Computed values

| Formula | Symmetry | Functional | Remark | Alloy formation enthalpy from the Pmm2 parent compounds Cd8SSeTe6 and Hg8SSeTe6 [meV atom⁻¹] |
|---|---|---|---|---|
| Cd5Hg3SSeTe6 | No. 1 | AM05 | doubtful: it includes the strain energy of another functional's geometry | -0.777 |
| Cd2Hg6SSeTe6 | No. 6 | PBE | - | 2.671 |